Computed values

InGaZnO4 (amorphous, low density, 5.24 g/cm³), O atom (bonded to 2 In and 1 Ga; 3.25 Å from the defect) at an O vacancy holding two H (charge 0; as two H on metals; the missing O was bonded to 2 Ga and 1 Zn; nearest metals Zn at 1.7 Å, Ga at 2.0 Å, Ga at 2.7 Å, Zn at 2.8 Å and Zn at 3.5 Å) / LAK on r2SCAN geometries (remark: such values missed their lab check; a learned potential made the glass; includes a lasting rearrangement of the glass) / ¹⁷O quadrupolar coupling constant C_Q: 4.35 MHz